Calculated properties

We ran HSE06 ΔSCF on r²SCAN+rVV10 geometries on an F atom (bonded to S; one of 5 alike) of intact adsorbed SF6 on hydroxylated monoclinic HfO2(-111), with 2.3 terminal OH and 2.3 bridging OH per nm² (coverage 0.76 per nm²) (remark: its lab check passed, but had no case like this; less sure, as electrons probably drifted into a level that the hole pulls down) and found that its F 1s core-electron binding energy (CEBE) from the adsorbate-free substrate's vacuum level on a scale anchored to one measured line is 694.14 eV.
When an F atom (bonded to B; one of 3 alike) of intact adsorbed BF3 on Si(100)-(2×1), with one OH and one H on each dimer, and every OH on the same side of the row (coverage 0.85 per nm²) is calculated with PBEsol ΔSCF on r²SCAN+rVV10 geometries (remark: its lab check passed, but had no case like this), the F 1s core-electron binding energy (CEBE) from the adsorbate-free substrate's vacuum level on a scale anchored to one measured line is 690.39 eV.
We ran PBEsol ΔSCF on r²SCAN+rVV10 geometries on a surface F atom (bonded to 2 Al; 0.1 Å above the adsorbate-free surface's top heavy atom) beside intact adsorbed TaCl5 on amorphous Al2O3 with a surface fluorine density of 7.2 nm⁻² (θ = 0.90 nm⁻²) (remark: its lab check passed, but had no case like this; one small patch, and a learned potential made the glass; the surface is metastable, as it has a lower form; a bond of the surface opens) and found that its F 1s core-electron binding energy (CEBE) from the adsorbate-free substrate's vacuum level on a scale anchored to one measured line is 692.81 eV.
We ran PBEsol ΔSCF on r²SCAN+rVV10 geometries on an F atom (bonded to O of the surface; accepting an H bond from O) of reacted F2 (split into FHO (with OH from the slab, with no bond to the surface) and F (on Si)) on OH-terminated α-quartz SiO2(0001) with 9.7 OH nm⁻² as geminal silanols (θ = 0.70 nm⁻²) (remark: its lab check passed, but had no case like this; other products may be lower; less sure, as electrons probably drifted into a level that the hole pulls down) and found that its F 1s core-electron binding energy (CEBE) from the adsorbate-free substrate's vacuum level on a scale anchored to one measured line is 692.74 eV.